Calculated properties

formula & symmetry & system & theory & remark & m$_{e}$* [m_0] \\
\hline
SrRuFeO$_{6}$ & #163 & - & r²SCAN & - & 2.92 \\
C$_{8}$H$_{2}$Cl$_{4}$O$_{4}$ & #12 & at 4.5 GPa & rVV10 & - & 2.10 \\
In5Br4I & C2/m & +2.4% shear strain between [001] and [010] & r²SCAN & doubtful & 0.28 \\
Pb5CdSe3Te3 & P3m1 & - & PBEsol & doubtful & 0.16 \\
alpha-La$_{2}$WO$_{6}$ & - & -0.75% biaxial strain in the (001) plane & HSE06 & - & 1.39 \\
Nb$_{2}$MoO$_{8}$ & #35 & on the lattice of V2MoO8 & SCAN & - & 0.76 \\
Tl2GeSe3 & P-1 & +1.5% biaxial strain in the (001) plane, other dimensions held & r²SCAN & doubtful & 0.47 \\
CdGeTeO6 & P312 & - & r²SCAN & - & 0.28 \\
C$_{20}$H$_{20}$S$_{2}$ & #2 & at 2 GPa & LDA & doubtful & 2.55 \\
Na$_{4}$MgSi$_{2}$Se$_{6}$ & #5 & -2% uniaxial strain along [100] & MS1 & - & 0.77 \\
Ba3MoO6 & C2/m & +2.25% shear strain between [100] and [010] & r²SCAN & - & 0.88 \\
ScGaMgO$_{4}$ & #160 & - & r²SCAN & - & 0.44 \\
Pb$_{7}$Se$_{3}$Te$_{4}$ & #166 & - & PBEsol & - & 0.12 \\
ordered MgSb$_{0.5}$As$_{1.5}$ & #36 & at 1 GPa & PBEsol & - & 0.35 \\
Cs$_{4}$RbAuO$_{2}$Se & #123 & - & TASK & - & 1.02 \\
ordered Mg$_{0.4}$Cd$_{0.6}$S & #119 & - & rSCAN & - & 0.22 \\